Calculated properties

strontium magnesium palladium germanide (SrMgPdGe2) (I-4m2, tetragonal) by DFT-r2SCAN => lowest Γ-point phonon frequency excluding acoustic modes (imaginary reported as negative) 85.98 cm⁻¹